Relaxed structures from a DFT study of the reaction H2 → H* + H* (dissociative adsorption) on monolayer MoS2, with one top S in 16 missing

They can include metastable forms, forms that only their symmetry keeps from distorting, and reference structures, such as a clean host or a free molecule. Many lattices were held, and may come from another functional. Learned potentials proposed many of the starting structures, and made any amorphous part.

A slab (2 H, 16 Mo and 31 S atoms), relaxed in r2SCAN+rVV10 with the first atom held:
49
Lattice="12.6927 0 0 -6.3464 10.9922 0 0 0 17.5" pbc="T T F"
S 1.587 0.916 6.052
S -3.145 9.112 6.049
S 6.343 9.129 5.997
S 4.767 0.89 6.148
S 7.945 0.891 6.106
S 11.107 0.888 6.067
S -0.003 3.633 6.094
S 3.173 3.642 6.098
S 6.357 3.643 6.107
S 9.519 3.634 6.102
S -1.586 6.375 6.092
S 1.575 6.373 6.083
S 4.753 6.362 6.057
S 7.934 6.383 6.069
S 0.006 9.123 6.096
S 3.15 9.132 6.053
Mo -4.753 10.045 7.55
Mo 0.008 1.786 7.634
Mo -3.18 7.311 7.632
Mo 0.002 7.29 7.649
Mo 3.175 7.298 7.622
Mo 6.303 7.329 7.573
Mo 4.76 9.995 7.568
Mo 3.124 1.824 7.654
Mo 6.393 1.829 7.671
Mo 9.535 1.794 7.652
Mo -1.587 4.548 7.653
Mo 1.583 4.553 7.651
Mo 4.761 4.561 7.655
Mo 7.935 4.569 7.653
Mo -1.592 9.991 7.652
Mo 1.595 10.04 7.652
H 6.576 9.238 8.529
S 4.75 0.88 9.102
S 1.545 0.82 9.183
S 11.139 0.806 9.166
S 7.969 0.878 9.217
S -0.003 3.619 9.198
S 9.527 3.638 9.21
S 3.161 3.655 9.214
S 6.36 3.669 9.219
S -1.6 6.384 9.198
S 1.595 6.386 9.195
S 4.771 6.445 9.189
S 7.882 6.452 9.167
S -3.246 9.123 9.183
S 0.012 9.107 9.212
S 3.232 9.109 9.187
H 4.739 0.874 10.455
